Relaxed structures from a DFT study of the reaction CO2* → CO* + O* on Ir(111) precovered with 7.8 CO per nm²

They can include metastable forms and reference structures, such as a clean host or a free molecule. Learned potentials proposed many of the starting structures, and made any amorphous part.

A slab (C8Ir96O8), relaxed in rev-vdW-DF2 with the first 64 atoms held:
112
Lattice="10.9144 0 0 -5.4572 9.4522 0 0 0 27.5" pbc="T T F"
Ir 1.364 0.788 6
Ir 4.093 0.788 6
Ir 6.822 0.788 6
Ir 9.55 0.788 6
Ir 0 3.151 6
Ir 2.729 3.151 6
Ir 5.457 3.151 6
Ir 8.186 3.151 6
Ir -1.364 5.514 6
Ir 1.364 5.514 6
Ir 4.093 5.514 6
Ir 6.822 5.514 6
Ir -2.729 7.877 6
Ir 0 7.877 6
Ir 2.729 7.877 6
Ir 5.457 7.877 6
Ir 0 0 8.228
Ir 2.729 0 8.228
Ir 5.457 0 8.228
Ir 8.186 0 8.228
Ir -1.364 2.363 8.228
Ir 1.364 2.363 8.228
Ir 4.093 2.363 8.228
Ir 6.822 2.363 8.228
Ir -2.729 4.726 8.228
Ir 0 4.726 8.228
Ir 2.729 4.726 8.228
Ir 5.457 4.726 8.228
Ir -4.093 7.089 8.228
Ir -1.364 7.089 8.228
Ir 1.364 7.089 8.228
Ir 4.093 7.089 8.228
Ir 0 1.575 10.456
Ir 2.729 1.575 10.456
Ir 5.457 1.575 10.456
Ir 8.186 1.575 10.456
Ir -1.364 3.938 10.456
Ir 1.364 3.938 10.456
Ir 4.093 3.938 10.456
Ir 6.822 3.938 10.456
Ir -2.729 6.301 10.456
Ir 0 6.301 10.456
Ir 2.729 6.301 10.456
Ir 5.457 6.301 10.456
Ir -4.093 8.665 10.456
Ir -1.364 8.665 10.456
Ir 1.364 8.665 10.456
Ir 4.093 8.665 10.456
Ir 1.364 0.788 12.684
Ir 4.093 0.788 12.684
Ir 6.822 0.788 12.684
Ir 9.55 0.788 12.684
Ir 0 3.151 12.684
Ir 2.729 3.151 12.684
Ir 5.457 3.151 12.684
Ir 8.186 3.151 12.684
Ir -1.364 5.514 12.684
Ir 1.364 5.514 12.684
Ir 4.093 5.514 12.684
Ir 6.822 5.514 12.684
Ir -2.729 7.877 12.684
Ir 0 7.877 12.684
Ir 2.729 7.877 12.684
Ir 5.457 7.877 12.684
Ir 6.801 2.348 14.886
Ir -1.362 2.36 14.887
Ir 1.392 2.352 14.884
Ir -2.726 4.741 14.886
Ir 0.008 4.743 14.887
Ir 2.734 4.716 14.885
Ir 5.459 4.713 14.887
Ir -4.069 7.097 14.905
Ir 1.347 7.096 14.905
Ir 4.098 7.087 14.868
Ir -5.434 9.445 14.883
Ir 2.709 9.442 14.885
Ir 4.097 2.354 14.954
Ir -1.36 7.092 14.96
Ir -2.716 9.443 14.959
Ir -0.003 9.444 14.955
Ir -0.027 1.591 17.038
Ir 8.233 1.589 17.042
Ir -1.351 3.893 17.041
Ir 1.356 3.923 17.035
Ir 6.851 3.923 17.029
Ir 2.766 6.304 17.028
Ir 5.445 6.306 17.028
Ir 4.106 8.662 17.03
Ir -1.355 8.653 17.24
Ir 2.691 1.605 17.269
Ir 5.517 1.602 17.282
Ir 4.107 4.001 17.303
Ir -2.747 6.235 17.291
Ir 0.042 6.237 17.287
Ir -4.151 8.66 17.297
Ir 1.444 8.654 17.286
C 2.504 1.777 19.103
C 5.719 1.778 19.112
C 4.106 4.385 19.113
C -2.924 5.922 19.106
C 0.226 5.921 19.102
C -4.497 8.599 19.113
C -1.346 8.606 19.092
C 1.801 8.595 19.101
O 2.389 1.893 20.247
O 4.105 4.643 20.239
O -3.036 5.712 20.237
O 0.341 5.708 20.232
O -4.725 8.555 20.245
O -1.339 8.57 20.247
O 2.037 8.556 20.232
O 5.85 1.898 20.254
